| compound | symmetry | case | method | remark | defect formation energy [eV] |
|---|---|---|---|---|---|
| Sn2Pt3S3Se7 | P3m1 | neutral Pt interstitial, 45-atom cell, from the pure elements | DFT-HSE06 | doubtful: it includes the strain energy of another functional's geometry | 0.82 |